Calculated properties

Compound & Symmetry & System & Theory & Remark & Result \\
\hline
TaRh5Ga4 intermetallic & No. 123 & (110) facet, 8.3-Å-thick slab & r2SCAN & - & mean nearest-neighbor separation 2.567 Å; distance between the top and bottom atomic planes of the slab 6.650 Å; shortest nearest-neighbor distance 2.500 Å \\
magnesium cadmium zinc sulfide Mg2Cd3ZnS6 & No. 156 & point defect Ag_{Cd} (site 1 of 3), 1 out of 12 & LDA & doubtful: the moment doesn't fit the electron count, so bands are partly filled on this k-mesh & calculated largest Eg near the Fermi energy 1.415 eV; calculated E_gap (HOMO-LUMO) 0.000 eV \\
Mg2Pb3S3Se2 & No. 160 & - & AM05 & - & electron band mass 0.29 m_0 \\
BaNiGe2 & R-3m & (11-20) surface, 4.1 Å film & r2SCAN & - & electronic DOS in a window of about ±0.2 eV centered on the Fermi energy 0.800 states/eV per atom \\
Mg2NiO3 & P-3m1 & neutral Mg vacancy, 54-atom cell & BEEF-vdW & - & net μ_spin per cell 16 μ_B; largest atomic spin magnetic moment 1.542 μ_B \\
Hf4CuP & P4/mcc & (101) surface, 8.1 Å film & HSE06 & doubtful: it includes the strain energy of another functional's geometry & surface energy 1.89 J/m² \\
Ti2Pt2Se7Te & No. 6 & - & MVS & - & electronic DOS in a window of about ±0.4 eV centered on the Fermi energy 0.319 states/eV per atom \\
Ta3Nb2W5 intermetallic & No. 10 & - & r2SCAN & - & a 2.795 Å; length of lattice vector b 4.543 Å; c lattice constant 13.23 Å \\
BaScP2O8 & No. 164 & point defect V_{O}^{×} (3-fold site), 36-atom cell, chemical potentials of the pure elements & HSE06 & doubtful: it includes the strain energy of another functional's geometry & defect formation enthalpy ΔHf -1.09 eV \\
Hf4Se5Te3 & Pm & - & N12-SX & - & calculated smallest valence-to-conduction band gap at the same k-point 0.583 eV \\
calcium manganese antimonide CaMn2Sb2 & No. 164 & (11-20) facet, 6.3-Å-thick slab & LDA & not the ground state & total magnetic moment per atom 1.19 μ_B/atom \\
SrY2F8 & C2 & S substituting for F (site 3 of 4), 1 in 24 & r2SCAN & - & net μ_spin per cell 1 μ_B; largest atomic spin magnetic moment 0.682 μ_B \\
Ti4NbAl11 intermetallic & No. 99 & point defect Hf_{Nb}, 1 out of 4 & HSE06 & doubtful: it includes the strain energy of another functional's geometry & substitution energy 0.38 eV \\
Ca2ScPd4Ge3 & P-4m2 & neutral Ge-on-Pd antisite (site 1 of 3), 30-atom cell & HSE06 & - & electronic DOS in a window of about ±0.4 eV centered on the Fermi energy 0.423 states/eV per atom \\
magnesium cadmium mercury telluride MgCdHg2Te4 & No. 121 & point defect Ga_{Hg}, 1 out of 8 & HSE06 & - & calculated largest Eg near the Fermi energy 0.927 eV; calculated E_gap (HOMO-LUMO) 0.000 eV \\
SrTi2Nb2O6 & Cmmm & S substituting for O (3-fold site), 1 in 18 & HSE06 & - & calculated largest Eg near the Fermi energy 0.241 eV; calculated E_gap (HOMO-LUMO) 0.241 eV \\
chromium lithium silicide Cr9Li2Si16 & No. 1 & closely spaced impurity pair & GAM & - & net μ_spin per cell 5.915 μ_B; largest atomic spin magnetic moment 1.170 μ_B \\
Zr5Mo intermetallic & No. 123 & - & HSE06 & doubtful: it includes the strain energy of another functional's geometry & E_f 0.10 eV per atom \\
CaAu3Zn3 intermetallic & No. 176 & (0001) facet, 10.5-Å-thick slab & HSE06 & - & calculated Eg 0.00 eV \\
calcium manganese selenide Ca5MnSe6 & No. 12 & point defect Se_{i}^{×}, periodic cell with 36 atoms & r2SCAN+rVV10 & - & net μ_spin per cell 15 μ_B; largest atomic spin magnetic moment 4.616 μ_B \\
Y8GaP3Se4 & No. 166 & point defect Se_{P}^{×}, 32-atom cell, chemical potentials of the pure elements & HSE06 & doubtful: it includes the strain energy of another functional's geometry & defect formation enthalpy ΔHf -0.22 eV \\
HfTiZr8In2 intermetallic & No. 12 & - & PET-OMat-S (machine-learned potential) & - & volume 22.3 Å^3/atom \\
strontium hafnium lead oxide Sr2HfPbO6 & No. 14 & point defect N_{O} (site 2 of 3), 1 out of 24 & r2SCAN & - & net μ_spin per cell 1 μ_B; largest atomic spin magnetic moment 0.744 μ_B \\
titanium vanadium oxide Ti5V3O16 & No. 1 & - & r2SCAN & - & volume 10.5 Å^3/atom \\